Computed values

V_Ge near the interface of HfO2-capped SiO2 on Si0.5Ge0.5(001) strained to Si, 1.7 Å into the Si0.5Ge0.5 from interface 1, the upper (001) face of Si0.5Ge0.5 against SiO2, site bonded to 4 Si; HSE (remark: one site in one model); M_tot (spin) for charge state 0 0.00 μ_B; shortest Si–Si internuclear distance across the vacancy with defect charge q = 0 2.87 angstrom
dried amorphous SiO2, with strained, exposed Si and 1.4 free OH per nm², reaction O-H* + Si2Cl6 → O-Si(SiCl3)Cl2* + HCl (first ligand exchange; SiCl3 = trichlorosilyl), cell area 1.45 nm²; HSE06-D3(BJ)//r²SCAN+rVV10 with a ωB97M-V cluster correction (remark: not checked against measurements; one patch of a glass that a learned potential made); E(separated products) − E(separated reactants) -0.97 eV; pre-desorption reaction energy E_rxn (vs. separated reactants) -0.72 eV
free-standing (011) slab of polar orthorhombic (Pca21) ZrO2 with 8 cation layers, 1 O²⁻ relocated to the positive face from the negative face for every 76 Å², 1 by 2 surface cell, polar direction parallel to c; r²SCAN+rVV10 (remark: not checked against measurements; the bare film is only metastable); energy change ΔE on adding charges to the faces of the bare film, per pair (negative if exothermic) -1.459 eV; ionisation potential shift relative to the clean slab (measured from the bulk valence band maximum, averaged over the two faces) 0.21 eV
Hf(CH3O)(MeCp)2(CH3) adsorbed on Hf/N-terminated HfN(100); detailed balance with unit sticking on optB88-vdW//rev-vdW-DF2 (remark: the same calculation in rev-vdW-DF2 missed its lab check on binding energies); log10(k_des/s⁻¹) at 200 °C -7.1; log10(k_des/s⁻¹) at 300 °C -2.5; log10(k_des/s⁻¹) at 400 °C 0.8
CaAg2 in Imma, single-crystalline, (010) top surface, in-plane current with I ⟂ [100], specularity parameter p = 0 at all surfaces; r²SCAN + a Boltzmann size-effect model (remark: not checked against measurements; its bulk resistivity comes from a calculation that missed its lab check); line resistivity at 295 K (5 nm CD, aspect ratio 1) 37.6 μΩ cm; line resistivity at 295 K (10 nm CD, aspect ratio 1) 23.1 μΩ cm; line resistivity at 295 K (20 nm CD, aspect ratio 1) 15.5 μΩ cm
trimolybdenum silicide (Mo3Si) in Pm-3n, Ag in solid solution, chemical potentials bounded by the elemental phases or spontaneous vacancy formation, competing compounds not considered; PBEsol on r²SCAN geometries (remark: not checked against measurements); equilibrium activation energy for diffusion by the interstitial mechanism, relative to its most stable site (Mo-rich limit) 7.82 eV; equilibrium activation energy for diffusion by the interstitial mechanism, relative to its most stable site (Si-rich limit) 6.56 eV
Si(100)-(2×1) with one OH and one H coadsorbed on each dimer in a non-alternating arrangement along the row, F atom (in a molecule with no bond to the surface; bonded to C; one of 3 alike) of intact adsorbed CF3COOH, coverage = 0.85/nm2; PBEsol ΔSCF on r²SCAN+rVV10 geometries (remark: not checked against measurements; the surface is metastable, as it has a lower form; at best metastable, as a reacted form is lower); F 1s core-level shift (CLS) from the line of F bound to C in gas-phase CF3COOH -1.46 eV
dissociation of adsorbed CCHCHCHCHCC into adsorbed CHCHCHC and CHCC on the (101) surface of θ-CuAl2, Al/Cu-terminated; harmonic transition-state theory on rev-vdW-DF2 (remark: this method missed its lab check on barriers; the surface itself rearranges; the barrier may be far too high, as the path may not begin at the reactant's lowest pose); log10(kf/s⁻¹) at 200 °C -0.7; log10(kf/s⁻¹) at 300 °C 1.6; log10(kf/s⁻¹) at 400 °C 3.2; log10 of the reverse rate constant in s⁻¹ at 300 °C, per site at unit coverages 3.4